TiRhCoZn (F-43m)
functional: SevenNet-0 (machine-learned potential)
volume: 13.4 Å³ per atom

ScPd6Sn2 (No. 189)
functional: PET-MAD-S 1.6 (machine-learned potential)
remark: without LO-TO splitting
highest zone-center phonon frequency: 245 cm⁻¹

Zr2HgGa (No. 123)
functional: DFT (PBEsol)
density of states within about 0.2 eV of the Fermi level: 0.730 states/eV per atom
mean Fermi velocity: 4.064 10⁵ m/s

K2HgSiTe4 (No. 121), +1.5% uniaxial strain along [001]
functional: DFT (PBEsol)
mean electron effective mass: 0.30 electron masses

Na2SiN2 (No. 12)
functional: MGGAC
remark: doubtful
hole mass (harmonic mean over directions): 2.054 m_e

Y3O4Br (No. 123)
functional: BLYP
mean electron effective mass: 0.45 electron masses

Mo2S3Te, 2D sheet
functional: DFT (PBEsol)
remark: doubtful
electron affinity: 4.54 eV

Ti3VN4 (No. 65), -2.25% biaxial strain in the (001) plane
functional: rMS-RPBEl
density of states within about 0.2 eV of the Fermi level: 0.457 states/eV per atom
energy relative to the unstrained cell: 19.41 meV/atom
mean in-plane stress, positive in tension: -14.30 GPa